Computed values

MS-PBEl gives Zr₂MnIr₂CuAl₂ (Fmm2) (biaxially strained by +2.25% in the (100) plane) a computed band-gap energy of 0.0 eV.
DFT (PBEsol) gives Gd₂Ni₂In (P4/mbm) a transverse sound velocity vt of the polycrystalline aggregate of 1.993 km/s and an elastic-constant Debye temperature TD of 246.8 K.
vdW-DF3-opt2 predicts that PdPb (Cmcm) has a density of states within about 0.2 eV of the Fermi energy of 0.542 states/eV per atom and a ⟨vF⟩ of 7.800 10⁵ m/s.
DFT (r2SCAN) predicts that ordered Rb₀.₅Li₁.₅S (C2/m) has a formation energy from the elements of -1.4 eV atom⁻¹.